First-principles data

According to r²SCAN, the (001) Sc5Al surface [Cmmm, orthorhombic] (outermost layer Sc2Al, subsurface 3 Sc) has a WF of 3.13 eV.